First-principles data

When the (100) OsSbSe surface (No. 14) (11.7 Å film) is calculated with hybrid DFT (HSE06), the electron affinity (EA) is 4.61 eV. We ran DFT (r2SCAN) on the (11-20) surface of Hf3ZrCN3 (R3m) (8.1 Å film) and found that its calculated band gap is 0.00 eV.